Simulation summary

| crystal | case | method | remark | result |
|---|---|---|---|---|
| bare ruthenium(0001) | reaction HfCp(OMe)3 → C8H13HfO3* + H* (by C-H scission; HfCp(OMe)3 = (cyclopentadienyl)trimethoxohafnium) at a full inhibitor layer of butanethiol (bound by BuSH → C4H9S* + ½ H2; 5.7 per nm²), 1.57 nm² surface unit cell, gas-phase pressure of 10 Pa | transition-state theory on r²SCAN+rVV10 | not checked against measurements; from a constrained structure, not a true saddle; the inhibitors move aside, over an unknown barrier; with estimated vibrations | activation energy of the reaction from the adsorbed state, from the local Arrhenius slope at 250 °C 3.87 eV; log10 of the prefactor of the reaction from the adsorbed state in s⁻¹ at 250 °C 8.4; log10 of the surface reaction rate constant relative to the adsorbed state, k in s⁻¹, T = 250 °C -28.9; log10 of the reaction probability at 250 °C -43.0 |
| Rh(CH₂CHCH₂)₃* + O* -> Rh(CH₂CHCH₂)₂* + CH₂CH(CH₂)O* on Rh (211) | - | rev-vdW-DF2 | this method puts whole depositions too far uphill | reaction energy at infinite separation of the adsorbed species 0.10 eV |
| the aqueous cleavage of the Si-O bond of Si(OSiH3)2(NH2)-OSiH3 (a cluster model of silicon oxynitride) by acid hydrolysis with H3O⁺ | 3 further explicit waters, etchant at 1 mol/L, associative path | ωB97M-V/SMD//B3LYP-D4 | this method missed its lab check | ΔE_elec of the reactant complex vs. separated reactants -62.5 kJ/mol; electronic energy of the first transition state (Si-O bond formation) relative to the separated reactants -61.5 kJ/mol; relative electronic energy of the first intermediate (adduct, separated reactants = 0) -76.2 kJ/mol; TS2 electronic energy (H transfer, vs. free reactants) -61.4 kJ/mol; ΔE_elec of INT2 (adduct) vs. separated reactants -75.3 kJ/mol; electronic energy of TS3 (H transfer) relative to the separated reactants -58.9 kJ/mol |
| aqueous scission of the silicon–oxygen bond in Si(OSiH₃)₃-OH (a molecular model for SiO₂) by HF in the presence of H₃O⁺ | with 3 extra water molecules treated explicitly, 1 mol L⁻¹ preassembled etchant, via an associative pathway | ωB97M-V/C-PCM//B3LYP-D4 | this method missed its lab check; the change with temperature is unreliable | per-bond log10 TST rate (rate in s⁻¹) for 1 M preassociated etchant at T = 80 °C -0.9 |
| a regular Hf-O bond near the interface of amorphous HfO2 on amorphous InGaZn4O7 | 0.9 Å into the amorphous HfO2 from interface 1, total charge 0, reaction: Hf-O + H2 → Hf-H + H-O | r²SCAN+rVV10 + transition-state theory with a kT/h prefactor | one path at one site in one model; not checked against measurements | log10(k_reverse [s⁻¹]) at 125 °C, incl. ZPE 3.9; log10(k_reverse [s⁻¹]) at 400 °C, incl. ZPE 7.8 |
| In-Ga-Zn oxide (amorphous, 3:1:2 metal atomic ratio) | In atom (bonded to 4 O and 1 H; to 5 O without the defect; 2.03 Å from the defect) at an O vacancy holding one H (charge +1; as H on metal; the missing O was bonded to 1 In, 1 Ga and 2 Zn; nearest metals Ga at 1.7 Å, In at 2.2 Å, Zn at 2.9 Å, Zn at 3.0 Å and Zn at 3.0 Å) | HSE06 on r²SCAN geometries | such values missed their lab check, which had only other elements; a learned potential made the glass; includes a lasting rearrangement of the glass; the sign means little, as η is near 1 | QCC C_Q for In-115 294 MHz |
| a Si dangling bond (backed by two N and one O) near the interface of Si2N2O on Si(001) | 3.4 Å into the amorphous Si2N2O from interface 2, total charge 0, reaction: Si-H + H′2 → Si-H′ + HH′ | HISS + transition-state theory with a kT/h prefactor | one path at one site in one model; not checked against measurements | log10 of the ZPE-corrected forward rate constant in s⁻¹ at 125 °C -20.5; log10 of the ZPE-corrected forward rate constant in s⁻¹ at 400 °C -6.6; log10(k_reverse [s⁻¹]) at 125 °C, incl. ZPE -20.5; log10(k_reverse [s⁻¹]) at 400 °C, incl. ZPE -6.6 |
| free-standing (001) slab of monoclinic (P21/c) Hf₀.₅Zr₀.₅O₂ with 12 cation layers | alternating Hf/Zr atomic layers, clean surfaces | one-shot HSE06 on r²SCAN+rVV10 orbitals and geometries | this method missed its lab check; the k-mesh can miss a band edge | bulk-referenced ionization potential on the side with the higher vacuum level 8.54 eV; bulk-referenced ionization potential on the side with the lower vacuum level 8.25 eV |